{"compound": "bare Ir(111)", "system": "surface Ir atom (bonded to 9 Ir, and to C of the adsorbate; 0.1 Å above the adsorbate-free surface's top heavy atom; one of 2 alike) beside the adsorbed product of the step CoCp(CO)2 → Co(C5H5)(CO)* + CO*, coverage 0.98 per nm²", "method": "r2SCAN ΔSCF on r2SCAN+rVV10 geometries", "remark": "its lab check passed, but had no case like this; the product may have lower forms", "iridium 4f7/2 electron binding energy below the Fermi level after calibration against a single experimental peak [eV]": 60.42, "Ir 4f7/2 CLS relative to the substrate component [eV]": -0.39, "ΔBE_initial(Ir 4f7/2) vs. substrate peak [eV]": -0.45, "final-state component of the Ir 4f7/2 CLS (referenced to the substrate line) [eV]": 0.06}